When K3NbO2Se2 in Fmm2, orthorhombic is calculated with SCAN, the average electron effective mass is 1.05 m₀.